First-principles data

3C-CSi, carbon–silicon divacancy (V$_{\mathrm{C}}$–V$_{\mathrm{Si}}$), 3C polytype, charge +1, spin 3/2, about C3v symmetry, nucleus: C with 4 Si at 1.88 to 1.89 Å, 2.92 Å from the atom with the most spin, mean of 6 alike
functional: HSE06
remark: a state with opposed spins is lower; not HSE06's ground state
principal ¹³C hyperfine value (smallest in size): 4.31 MHz
principal ¹³C hyperfine value (middle in size): 4.36 MHz
principal ¹³C hyperfine value (largest in size): 9.03 MHz
core-polarization part of the isotropic ¹³C hyperfine coupling: -1.50 MHz